Calculated properties

[rev-vdW-DF2] Ru(CH2CHCH2)(CH2CHCH)/Ru(0001): net QTAIM charge on the adsorbate = -0.59 e, ΔΦ upon adsorption (1 adsorbate per 1.02 nm²) = -1.06 eV, largest harmonic frequency of the adsorbed species = 3074 cm-1
[r2SCAN+rVV10] MeSO3H adsorbed on 4H-SiC(0001), with one OH on each top Si atom, coverage 1.02 per nm², intact (remark: an idealized termination): net atoms-in-molecules (Bader) charge on the adsorbate = -0.03 e, vacuum level shift ΔE_vac due to adsorption = 0.80 eV
[rev-vdW-DF2] SiI2 adsorbed on Si-terminated C54-TiSi2(111) precovered with 17.6 Si per nm², 1.36 nm² cell (remark: the surface itself rearranges; the layer rearranges into a lower form than its reference; the layer has a lower arrangement that the search missed; the search may have missed a lower arrangement of the layer): net QTAIM charge on the adsorbate = -0.20 e, work function change upon adsorption, ΔΦ = 0.29 eV, largest harmonic frequency of the adsorbed species = 351 cm-1
[rev-vdW-DF2] CCHCHC(C)CHC/Ir(111): net QTAIM charge on the adsorbate = -0.96 e, ΔΦ upon adsorption (1 adsorbate per 1.03 nm²) = -0.97 eV, largest harmonic frequency of the adsorbed species = 3082 cm-1
[rev-vdW-DF2] ScHCp2 adsorbed on Al/Sc-terminated Al3Sc(111): net QTAIM charge on the adsorbate = -0.61 e, ΔΦ upon adsorption (1 adsorbate per 2.03 nm²) = -0.41 eV, largest harmonic frequency of the adsorbed species = 3140 cm-1
[r2SCAN+rVV10] atomic F adsorbed on α-quartz SiO2(0001) with 9.7 geminal silanols per nm², coverage 0.70 per nm² (remark: a bond of the surface opens): net atoms-in-molecules (Bader) charge on the adsorbate = -0.87 e, vacuum level shift ΔE_vac due to adsorption = -0.01 eV, absolute net spin population of the adsorbate from Hirshfeld analysis = 0.00 Bohr magnetons
[r2SCAN+rVV10] Hf(NMe2)4 adsorbed on fluorinated monoclinic HfO2(001), with 7.6 bridging F per nm², coverage 0.95 per nm², intact (remark: one of several forms of this termination; the surface is metastable, as it has a lower form): net atoms-in-molecules (Bader) charge on the adsorbate = 0.26 e, vacuum level shift ΔE_vac due to adsorption = -1.16 eV
[rev-vdW-DF2] CO2 adsorbed on Rh(111) with an O precoverage of 9.9 nm⁻², 1.01 nm² cell (remark: the search may have missed a lower arrangement of the layer): net QTAIM charge on the adsorbate = -0.01 e, work function change upon adsorption, ΔΦ = -0.05 eV, largest harmonic frequency of the adsorbed species = 2333 cm-1
[r2SCAN+rVV10] H2S adsorbed on chlorinated rutile TiO2(110), with 2.6 terminal Cl and 2.6 bridging Cl per nm², coverage 0.87 per nm², intact: net atoms-in-molecules (Bader) charge on the adsorbate = 0.10 e, vacuum level shift ΔE_vac due to adsorption = -0.25 eV
[r2SCAN+rVV10] acetone adsorbed on TiN(111), with a full layer of NH in the places of the next N, coverage 1.08 per nm², intact (remark: an idealized termination): net atoms-in-molecules (Bader) charge on the adsorbate = -0.02 e, adsorption-induced work function change = -0.04 eV
[rev-vdW-DF2] WCp adsorbed on W(110): net QTAIM charge on the adsorbate = 0.06 e, ΔΦ upon adsorption (1 adsorbate per 1.14 nm²) = -0.51 eV, largest harmonic frequency of the adsorbed species = 3162 cm-1
[r2SCAN+rVV10] SiCl2 on clean NiAl(110), coverage 1.08 per nm², intact: net atoms-in-molecules (Bader) charge on the adsorbate = -0.13 e, adsorption-induced work function change = 0.20 eV
[r2SCAN+rVV10] PhSH adsorbed on Co(0001), with a full layer of H in fcc hollows, coverage 1.19 per nm², intact: net atoms-in-molecules (Bader) charge on the adsorbate = 0.04 e, adsorption-induced work function change = -0.20 eV, absolute net spin population of the adsorbate from Hirshfeld analysis = 0.01 Bohr magnetons
[r2SCAN+rVV10] COS adsorbed on a bare NiSi(010) slab, Pnma convention with the shortest lattice constant along b, coverage 0.89 per nm², intact (remark: the thin slab distorts; the surface is metastable, as it has a lower form): net atoms-in-molecules (Bader) charge on the adsorbate = -1.73 e, adsorption-induced work function change = 0.05 eV
[r2SCAN+rVV10] GaCl3 on the hydroxylated (111) surface of cubic bixbyite In2O3, 3.4 bridging OH nm⁻², coverage 0.56 per nm², intact: net atoms-in-molecules (Bader) charge on the adsorbate = -0.12 e, vacuum level shift ΔE_vac due to adsorption = 0.72 eV
[r2SCAN+rVV10] BF3* on hexagonal La2O3(0001) hydroxylated to 10.0 OH per nm², coverage 0.83 per nm², intact (remark: one of several forms of this termination; the surface is metastable, as it has a lower form): net atoms-in-molecules (Bader) charge on the adsorbate = -0.09 e, vacuum level shift ΔE_vac due to adsorption = 0.96 eV